Calculated properties

gas-phase reaction Sn(acac)2 + H2O → Sn(OH)(acac) + Hacac, acac: acetylacetonato
functional: transition-state theory on CCSD(T)//PBE0-D3(BJ)
remark: not checked against measurements; the barrier from the reactants' complex may be much higher
log10 of the rate per molecule in s⁻¹ under 100 Pa of the co-reactant (200 °C): -5.0
log10 of the rate per molecule in s⁻¹ under 100 Pa of the co-reactant (300 °C): -3.7
log10 of the rate per molecule in s⁻¹ under 100 Pa of the co-reactant (400 °C): -2.7